Simulation summary

Calculations on rhombohedral Y5B (R-3m) with DFT-r2SCAN yield a formation energy of 0.03 eV atom⁻¹.
Calculations on cubic HfPdPb (F-43m) with OFR2 yield a formation energy of -0.51 eV atom⁻¹.
Calculations on tetragonal ordered In0.2Ga0.8P (I-4m2) with PET-OMat-S (machine-learned potential) yield a formation energy of -0.37 eV atom⁻¹.
With DFT-HSE06, we obtain for TiCu2 (P6/mmm) (remark: doubtful: it includes the strain energy of another functional's geometry) a formation energy of -0.03 eV atom⁻¹.
With optB88-vdW, we obtain for orthorhombic TiRu2PtAl2 (Cmmm) (remark: doubtful: it includes the strain energy of another functional's geometry) a formation energy of -0.87 eV atom⁻¹.
With rVV10, we obtain for AsN2F5 (Immm) a formation energy of -1.52 eV atom⁻¹.
With SevenNet-l3i5 (machine-learned potential), we obtain for tetragonal NaLiSeO4 (I-4) a formation energy of -1.39 eV atom⁻¹.
Calculations on tetragonal Ba3ZnN2O (P4/mmm) with WC yield a formation energy of -1.08 eV atom⁻¹.